First-principles data

- α-cristobalite SiO2(101) with 4.9 single silanols per nm², band of the Si-O stretch of OH bonded to Si (mixed with the motion of the slab's own bonds; the higher in wavenumber of 2 such; 2 modes per cell) at the reacting site after the step O-SiMe3* + ZrCl4 → O-ZrCl3* + SiMe3Cl (earlier: SiMe3(NMe2) binds at O-H and loses NMe2 as HNMe2), 1.6 nm² cell: rev-vdW-DF2 (remark: such values missed their lab check in r2SCAN+rVV10; the product may have lower forms) harmonic vibrational frequency (intensity-weighted average) 958 1/cm